| formula | system | functional | remark | result |
|---|---|---|---|---|
| densified amorphous SiO2 | one He atom, at one cell's bottleneck, in a ring of 8 Si and 8 O atoms, centred 1.91 Å from the nearest atom of the undisturbed glass, closest contact He to O 2.16 Å | rev-vdW-DF2 on r2SCAN+rVV10 geometries | not checked against measurements; the glass is a bond-switching model | Ea for permeation (highest transition state on the easiest route through the glass vs. the free gas) 0.60 eV; Ea for diffusion (highest transition state on the easiest route through the glass vs. the most stable site) 0.65 eV |
| gaseous Si(CF3)2 | name: bis(trifluoromethyl)silicon | r2SCAN-D4//ωB97X-D3(BJ) | this method's mean absolute error is over its lab check's limit | electron affinity E(optimized neutral) − E(optimized anion) 2.57 eV |